stepped Cu(100) with a single Cu adatom and a close-packed step having Ta at every second edge position
functional: transition-state theory on PBEsol
remark: the same calculation in r2SCAN+rVV10 missed its lab check on barriers; the added element's arrangement is assumed; the prefactor is assumed, and may be tenfold off
rate per path of descending the step by exchange (25 °C): 4.1e+09 s⁻¹
rate per path of descending the step by exchange (100 °C): 1.6e+10 s⁻¹
rate per path of descending the step by exchange (250 °C): 7.6e+10 s⁻¹
rate per path of descending the step by exchange (400 °C): 1.8e+11 s⁻¹

Rh/Rh(111), single adatom at an A-type step
functional: transition-state theory on r²SCAN+rVV10 with PBEsol's prefactor
remark: this method missed its lab check on barriers; the slab's magnetism may be an artefact; the prefactor is assumed, and may be tenfold off
rate per path of descending the step by exchange (25 °C): 2.5e+06 s⁻¹
rate per path of descending the step by exchange (100 °C): 3.9e+07 s⁻¹
rate per path of descending the step by exchange (250 °C): 9.2e+08 s⁻¹
rate per path of descending the step by exchange (400 °C): 5.3e+09 s⁻¹

single adsorbed Ru atom at a B step on Ru(0001) with a triangular microfacet and an ordered Al in every third edge site
functional: transition-state theory on RPBE with PBEsol's prefactor
remark: the same calculation in r2SCAN+rVV10 missed its lab check on barriers; functionals disagree on its spin; the added element's arrangement is assumed; the prefactor is assumed, and may be tenfold off
rate per path of descending the step by exchange (25 °C): 1.9e+07 s⁻¹
rate per path of descending the step by exchange (100 °C): 2.1e+08 s⁻¹
rate per path of descending the step by exchange (250 °C): 3.4e+09 s⁻¹
rate per path of descending the step by exchange (400 °C): 1.6e+10 s⁻¹